Computed values

When Sn3ZnO4 [Pmm2] (-0.75% biaxial strain in the (001) plane) is calculated with r2SCAN+rVV10, the theoretical band-gap energy is 0.5 eV.

When wurtzite SiGe is calculated with GW (G0W0 from PBE), the theoretical band-gap energy is 0.9 eV. Experimentally, Si0.5Ge0.5 (alloy, amorphous) has an optical gap of 1.43 eV (film, hydrogenated a-Si,Ge:H, about 50 at.% Ge, magnetron sputtered, Tauc plot).

When W2Mo2Se3Te5 [P3m1] (under uniaxial strain of -1% in the [0001] direction) is calculated with HSE06@PBE, the theoretical band-gap energy is 0.9 eV.

When Rb2MgZnF6 [P4/mmm] (+1.5% biaxial strain in (001), no Poisson relaxation) is calculated with HSE06@PBE, the theoretical band-gap energy is 7.0 eV.